DFT results

## Li2CdGeSe2Te2 in C2
HSE12s results
remark: doubtful: it includes the strain energy of another functional's geometry
total energy with respect to the Fmm2-ordered phase: -9.934 meV atom⁻¹

## HgLi2S2Se2Si in Aem2
PBEsol+D3 results
remark: doubtful: it includes the strain energy of another functional's geometry
total energy with respect to the Fmm2-ordered phase: 8.067 meV atom⁻¹

## ordered AgGe0.5Si0.5Te2 in C2
PBEsol results
remark: doubtful: a label or description may not fit the structure that was computed
total energy with respect to the Fmm2-ordered phase: 32.95 meV atom⁻¹

## Ag2GeHgO4 in C2
r²SCAN results
total energy with respect to the Fmm2-ordered phase: -12.11 meV atom⁻¹

## Cs2RbS2Se2Ta in Ccc2
vdW-DF-cx results
remark: doubtful: it includes the strain energy of another functional's geometry
total energy with respect to the Fmm2-ordered phase: -11.66 meV atom⁻¹

## Cu2HgS2Se2Sn in P1
LDA results
remark: doubtful: it includes the strain energy of another functional's geometry
total energy with respect to the Fmm2-ordered phase: 9.324 meV atom⁻¹

## ordered In0.5Ga0.5Te0.75S0.25 in Cmmm
r²SCAN results
total energy with respect to the Fmm2-ordered phase: 0.501 meV atom⁻¹